Calculated properties

Task: estimate the DFT-PBE result for CdGeAs2 (space group Amm2, No. 38).
Answer: volume 26.9 Å^3/atom

Q: What does MACE-MPA-0 (machine-learned potential) give for Ga2PSb (space group P-4m2)?
A: The volume is 25.0 Å^3/atom.

Q: What does r2SCAN+rVV10 give for W2SeTe3 (space group P-6m2, No. 187) (P3m1-type order, 15% pairs of dissimilar atoms)?
A: The conduction-band effective mass is 0.43 m_e.

Q: What does DFT-PBEsol give for MgZnO2 (space group P4/mmm, No. 123) (+1.5% biaxial strain parallel to (001))?
A: The lowest Γ-point phonon frequency excluding acoustic modes (imaginary reported as negative) is 172.9 cm⁻¹, the ⟨ε_∞⟩ is 4.324, the direction-averaged n(0) is 2.079 and the n_e − n_o is -0.012.